compound & space group & functional & result \\
\hline
YMg$_{16}$Al$_{12}$ intermetallic & I$\bar{4}$3m & r²SCAN & number of 4d electrons per yttrium atom in filled states 2.5; occupied Y 4d band centre relative to E$_{F}$ -2.48 eV; number of 3p electrons per aluminum atom in filled states 3.0; occupied Al 3p band centre relative to E$_{F}$ -3.22 eV \\
K2CoPt2O6 & C2/m & r2SCAN+U & cobalt site moment 2.61 Bohr magnetons \\
K3Mg2Cl6F & I4/mmm & r²SCAN & r2SCAN-calculated gap in the absence of spin-orbit effects 5.93 eV \\
ScPaGe$_{2}$O$_{8}$ & I$\bar{4}$m2 & r²SCAN & mean Sc Bader volume 8.5 Å³; mean Pa Bader volume 14.4 Å³; mean Ge Bader volume 7.9 Å³; mean O Bader volume 13.8 Å³ \\
La$_{2}$Co$_{3}$Ni intermetallic & R$\bar{3}$m & r²SCAN & magnetic moment per atom 0.0 μB/atom \\
RbGdCdS$_{3}$ (rubidium gadolinium cadmium sulfide) & Cmcm & r2SCAN+rVV10 & energy separation to the next valence band of the same spin 0.00 eV \\
AcCoTcO6 & P312 & r2SCAN+U & number of 3d electrons per cobalt atom in filled states 7.1; band center ε_3d − E$_{VBM}$ of occupied Co states -2.89 eV; number of 6d electrons per actinium atom in filled states 0.9; band center ε_6d − E$_{VBM}$ of occupied Ac states -4.33 eV; number of 5f electrons per actinium atom in filled states 0.4; band center ε_5f − E$_{VBM}$ of occupied Ac states -3.65 eV \\
Pd6PtCu5 & Cmmm & r²SCAN & ρλ figure of merit along the worst transport axis 13.0 ×10⁻¹⁶ Ω m² \\